C on O's site in Ba4Ti3O10 (space group Fmm2) (site 8d at 0.24 0 0.27, in the growth that favours it most) was studied in r2SCAN with HSE06 band edges (remark: further charges may be stable), where its formation energy in the +4 charge state with the Fermi level at the valence band maximum equals -6.68 eV, its formation energy in the +3 charge state with the Fermi level at the valence band maximum equals -3.95 eV and its formation energy in the +1 charge state with the Fermi level at the valence band maximum equals 1.34 eV.
Within r2SCAN with HSE06 band edges, an Al substitutional on Hf in Hf3Ba4O10 (space group I4/mmm) (Wyck. 4e, frac. coords 0 0 0.14, defect's lowest-energy growth limit) is found to have a formation energy in the 0 charge state with the Fermi level at the valence band maximum of 1.49 eV and a formation energy in the -1 charge state with the Fermi level at the valence band maximum of 2.67 eV.
Within r2SCAN with HSE06 band edges, V on Mo's site in BaMoO3(SeO3) (space group P21/c) (in the growth that favours it most) is found to have a formation energy in the +1 charge state with the Fermi level at the valence band maximum of -0.66 eV, a formation energy in the 0 charge state with the Fermi level at the valence band maximum of 1.76 eV and a formation energy in the -1 charge state with the Fermi level at the valence band maximum of 3.07 eV.
A Hg self-interstitial in Hg2MgSe3 (space group Imm2) (at the chemical potential limit most favorable to the defect) was studied in r2SCAN+rVV10 with HSE06 band edges (remark: further charges may be stable), where its formation energy in the +2 charge state with the Fermi level at the valence band maximum equals -0.65 eV, its formation energy in the +1 charge state with the Fermi level at the valence band maximum equals 0.29 eV and its formation energy in the 0 charge state with the Fermi level at the valence band maximum equals 1.26 eV.
Within r2SCAN with HSE06 band edges, a C substitutional on O in rock-salt BaO (space group Fm-3m) (at the chemical potential limit most favorable to the defect) (remark: further charges may be stable) is found to have a formation energy in the +4 charge state with the Fermi level at the valence band maximum of -5.44 eV, a formation energy in the +3 charge state with the Fermi level at the valence band maximum of -3.04 eV, a formation energy in the +2 charge state with the Fermi level at the valence band maximum of -1.34 eV and a formation energy in the +1 charge state with the Fermi level at the valence band maximum of 1.50 eV.
A C substitutional on O in Lu3B5O12 (space group Pmna) (4g (0.25, 0.66, 0.25), in the defect's most favourable growth limit) was studied in r2SCAN with HSE06 band edges (remark: further charges may be stable), where its formation energy in the +4 charge state with the Fermi level at the valence band maximum equals -3.15 eV and its formation energy in the +3 charge state with the Fermi level at the valence band maximum equals -1.24 eV.
A Nb substitutional on W in W2BaTeO9 (space group P21) (2a site (0.28, 0.52, 0.26), most favorable growth conditions for the defect) was studied in r2SCAN with HSE06 band edges, where its formation energy in the 0 charge state with the Fermi level at the valence band maximum equals 2.00 eV and its formation energy in the -1 charge state with the Fermi level at the valence band maximum equals 3.20 eV.
A vacancy on the O sublattice in WO3 (space group P21/c) (Wyck. 4e, frac. coords 0.25 0.18 0.49, defect's lowest-energy growth limit) was studied in r2SCAN with HSE06 band edges (remark: further charges may be stable), where its formation energy in the +1 charge state with the Fermi level at the valence band maximum equals -1.06 eV and its formation energy in the 0 charge state with the Fermi level at the valence band maximum equals 2.01 eV.
Within r2SCAN with HSE06 band edges, a Br substitutional on S in InS (space group Pnnm) (at the chemical potential limit most favorable to the defect) (remark: further charges may be stable) is found to have a formation energy in the -1 charge state with the Fermi level at the valence band maximum of 3.40 eV.
Within r2SCAN+rVV10 with HSE06 band edges, a Sb antisite on the N site in hexagonal antiperovskite Ba3SbN (space group P63/mmc) (at the chemical potential limit most favorable to the defect) is found to have a formation energy in the +1 charge state with the Fermi level at the valence band maximum of 2.63 eV and a formation energy in the 0 charge state with the Fermi level at the valence band maximum of 3.23 eV.
Ge on Ga's site in Ba2GaGeN (space group P21/m) (in the growth that favours it most) was studied in r2SCAN+rVV10 with HSE06 band edges (remark: further charges may be stable), where its formation energy in the +1 charge state with the Fermi level at the valence band maximum equals -0.07 eV and its formation energy in the 0 charge state with the Fermi level at the valence band maximum equals 0.30 eV.
Within r2SCAN with HSE06 band edges, Pb on Bi's site in BiSc(BO3)2 (space group R-3) (in the growth that favours it most) is found to have a formation energy in the +1 charge state with the Fermi level at the valence band maximum of -0.36 eV.
Within r2SCAN with HSE06 band edges, a F substitutional on O in ReNa3Rb2O6 (space group C2/m) (Wyckoff 4i, x = 0.3, y = 0, z = 0.67, growth conditions giving the defect its lowest formation energy) (remark: further charges may be stable) is found to have a formation energy in the 0 charge state with the Fermi level at the valence band maximum of 0.15 eV.
A Ge self-interstitial in PdGeS3 (space group C2/m) (at the chemical potential limit most favorable to the defect) was studied in r2SCAN+rVV10 with HSE06 band edges (remark: further charges may be stable), where its formation energy in the +3 charge state with the Fermi level at the valence band maximum equals 0.81 eV, its formation energy in the +1 charge state with the Fermi level at the valence band maximum equals 0.55 eV and its formation energy in the 0 charge state with the Fermi level at the valence band maximum equals 1.62 eV.
Within r2SCAN with HSE06 band edges, a W substitutional on Sb in LaSb3O9 (space group Cmcm) (Wyckoff site 8f, x = 0, y = 0.38, z = 0.59, optimal growth conditions for forming this defect) (remark: further charges may be stable) is found to have a formation energy in the +1 charge state with the Fermi level at the valence band maximum of -2.19 eV, a formation energy in the 0 charge state with the Fermi level at the valence band maximum of 0.97 eV and a formation energy in the -1 charge state with the Fermi level at the valence band maximum of 4.95 eV.
Within r2SCAN with HSE06 band edges, a Nb substitutional on Mo in Mo10Ag6O33 (space group P-1) (Wyckoff 2i, x = 0.18, y = -0.0, z = 0.68, at equilibrium with the decomposition phases) (remark: further charges may be stable) is found to have a formation energy in the -1 charge state with the Fermi level at the valence band maximum of 2.49 eV.
A K antisite on the Ho site in CsK2HoP2O8 (space group P-3m1) (at the chemical potential limit most favorable to the defect) was studied in r2SCAN with HSE06 band edges (remark: further charges may be stable), where its formation energy in the -1 charge state with the Fermi level at the valence band maximum equals 3.54 eV and its formation energy in the -2 charge state with the Fermi level at the valence band maximum equals 5.86 eV.
Within r2SCAN with HSE06 band edges, a Mg antisite on the Ba site in Ta2MgBa3O9 (space group P-3m1) (1a site (0, 0, 0), most favorable growth conditions for the defect) is found to have a formation energy in the +1 charge state with the Fermi level at the valence band maximum of 1.14 eV.
Interstitial Hg in Hg3ZnS4 (space group P-43m) (in the growth that favours it most) was studied in r2SCAN+rVV10 with HSE06 band edges (remark: further charges may be stable), where its formation energy in the +2 charge state with the Fermi level at the valence band maximum equals -0.49 eV, its formation energy in the +1 charge state with the Fermi level at the valence band maximum equals 0.54 eV and its formation energy in the 0 charge state with the Fermi level at the valence band maximum equals 1.58 eV.
An O self-interstitial in Ba3As2O8 (space group R-3m) (at the chemical potential limit most favorable to the defect) was studied in r2SCAN with HSE06 band edges (remark: further charges may be stable), where its formation energy in the +2 charge state with the Fermi level at the valence band maximum equals 0.38 eV.
Within r2SCAN with HSE06 band edges, a K substitutional on Ba in Ti4BaO9 (space group Pmmn) (at the chemical potential limit most favorable to the defect) is found to have a formation energy in the +2 charge state with the Fermi level at the valence band maximum of -1.09 eV.
Within r2SCAN with HSE06 band edges, interstitial Sr in BaSr2O3 (space group Immm) (in the growth that favours it most) (remark: further charges may be stable) is found to have a formation energy in the +2 charge state with the Fermi level at the valence band maximum of -1.15 eV.
C on P's site in BaMg2P2 (space group P-3m1) (in the growth that favours it most) was studied in r2SCAN+rVV10 with HSE06 band edges, where its formation energy in the +3 charge state with the Fermi level at the valence band maximum equals 2.35 eV.
A vacancy on the H sublattice in PbOHI (space group Pnma) (chemical potentials set by the host's decomposition products) was studied in r2SCAN with HSE06 band edges (remark: further charges may be stable), where its formation energy in the +1 charge state with the Fermi level at the valence band maximum equals 1.08 eV.
A Hf substitutional on Sn in cubic SnO2 (space group Pa-3) (at the chemical potential limit most favorable to the defect) was studied in r2SCAN with HSE06 band edges (remark: further charges may be stable), where its formation energy in the 0 charge state with the Fermi level at the valence band maximum equals 0.48 eV.
Within r2SCAN with HSE06 band edges, a Nb antisite on the Li site in NbLi4KO5 (space group P-1) (Wyckoff 2i, x = 0.39, y = 0.66, z = 0.11, growth conditions giving the defect its lowest formation energy) (remark: further charges may be stable) is found to have a formation energy in the +3 charge state with the Fermi level at the valence band maximum of -6.64 eV, a formation energy in the +2 charge state with the Fermi level at the valence band maximum of -3.09 eV, a formation energy in the +1 charge state with the Fermi level at the valence band maximum of 0.40 eV, a formation energy in the 0 charge state with the Fermi level at the valence band maximum of 4.51 eV, a formation energy in the -1 charge state with the Fermi level at the valence band maximum of 9.12 eV and a formation energy in the -2 charge state with the Fermi level at the valence band maximum of 14.30 eV.
A Mn substitutional on Zn in GaZn2AgSe4 (space group I-42m) (at the chemical potential limit most favorable to the defect) was studied in r2SCAN with HSE06 band edges (remark: further charges may be stable), where its formation energy in the +2 charge state with the Fermi level at the valence band maximum equals 0.65 eV, its formation energy in the +1 charge state with the Fermi level at the valence band maximum equals 0.16 eV and its formation energy in the 0 charge state with the Fermi level at the valence band maximum equals -0.01 eV.
A W substitutional on Sb in RhBa4SbO8 (space group Cmmm) (at the chemical potential limit most favorable to the defect) was studied in r2SCAN with HSE06 band edges (remark: further charges may be stable), where its formation energy in the +1 charge state with the Fermi level at the valence band maximum equals -0.92 eV.
A Ti antisite on the Mg site in MgTi2O10P2 (space group P21/c) (at the chemical potential limit most favorable to the defect) was studied in r2SCAN with HSE06 band edges (remark: further charges may be stable), where its formation energy in the 0 charge state with the Fermi level at the valence band maximum equals 0.59 eV.
A Si substitutional on vanadium in WV2O8 (space group Cm) (2a site (0.38, 0, 0.21), most favorable growth conditions for the defect) was studied in r2SCAN with HSE06 band edges, where its formation energy in the +3 charge state with the Fermi level at the valence band maximum equals -0.50 eV, its formation energy in the +2 charge state with the Fermi level at the valence band maximum equals -0.26 eV, its formation energy in the 0 charge state with the Fermi level at the valence band maximum equals 2.92 eV and its formation energy in the -1 charge state with the Fermi level at the valence band maximum equals 4.54 eV.
Cr on Ti's site in ilmenite-type TiSnO3 (space group R-3) (in the growth that favours it most) was studied in r2SCAN+rVV10 with HSE06 band edges (remark: further charges may be stable), where its formation energy in the -1 charge state with the Fermi level at the valence band maximum equals 0.97 eV.
W on N's site in Mg3WN4 (space group Pmn21) (site 2a at 0 0.83 0.14, in the growth that favours it most) was studied in r2SCAN with HSE06 band edges (remark: further charges may be stable), where its formation energy in the +2 charge state with the Fermi level at the valence band maximum equals 2.54 eV.